ordered Cd0.5Hg0.5S0.5Se0.5 [P3m1] by MACE-MPA-0 (machine-learned potential) → formation enthalpy -0.4 eV/atom
TaSi4Ge5 [I-4m2] by SevenNet-0 (machine-learned potential) → formation enthalpy 0.2 eV/atom
K2Bi2Ni2O7 [P-3m1] by PBE+U → formation enthalpy -1.4 eV/atom
magnesium aluminum oxide [I4/mmm] by PBEsol → formation enthalpy -2.0 eV/atom [experiment: MgAl2O4 (spinel, Fd-3m): formation enthalpy -2288 kJ/mol (298 K)]
Hf2MoS3Te3 [Cm] by LDA (remark: doubtful: it includes the strain energy of another functional's geometry) → formation enthalpy -0.9 eV/atom
pyrochlore lutetium stannate by MACE-MPA-0 (machine-learned potential) → formation enthalpy -2.8 eV/atom
ordered GaP0.75As0.25 [I-42m] by PET-OMAD-S (machine-learned potential) → formation enthalpy -0.4 eV/atom
IrBiS [Pmn2_1] by LDA → formation enthalpy -0.3 eV/atom
ScTaSiGe [Pmc21] by PBEsol → formation enthalpy -0.6 eV/atom
Sn2WTeS8 [Pmm2] by PBEsol (remark: doubtful: the cells may differ in a second way, such as a distortion that only some of them made, so their differences needn't come from the stated change) → formation enthalpy -0.1 eV/atom
ordered In0.5Ga1.5O3 [R-3], R-3 order with 50% unlike pairs by PBE (remark: doubtful: it includes the strain energy of another functional's geometry) → formation enthalpy -1.7 eV/atom
Pb3HfTi2O9 [Cm] by LDA → formation enthalpy -2.7 eV/atom
zirconium(IV) sulfide [Fm-3m] by WC → formation enthalpy -1.4 eV/atom [experiment: ZrS2 (P-3m1): formation enthalpy -135.3 kcal/mol (298 K)]
half-Heusler HfPtGe [F-43m] by PBEsol → formation enthalpy -1.0 eV/atom
NbMoN2 [P-3m1] by r2SCAN → formation enthalpy -0.9 eV/atom
B3NPAs [P3m1] by LDA (remark: doubtful: it includes the strain energy of another functional's geometry) → formation enthalpy -0.1 eV/atom
HfSiC2 [P6_3mc] by PBE → formation enthalpy -0.1 eV/atom
YScAl2N4 [Pmm2] by PBEsol → formation enthalpy -1.5 eV/atom
Hf2NSe [Pmm2] by MACE-MPA-0 (machine-learned potential) → formation enthalpy -1.1 eV/atom
Ti2TaNbSi8 [Cm] by r²SCAN+rVV10 (remark: doubtful: it includes the strain energy of another functional's geometry) → formation enthalpy -0.5 eV/atom
Ta3Te4 [C2/m] by PBEsol (remark: doubtful: it includes the strain energy of another functional's geometry) → formation enthalpy -0.2 eV/atom
ordered Sn0.5Ge0.5C7 [P-4m2] by LDA → formation enthalpy 1.0 eV/atom
MgMnZnN3 [Cc] by PBE → formation enthalpy -0.3 eV/atom
TbCrTeO6 [P-31c] by PBE+U → formation enthalpy -2.5 eV/atom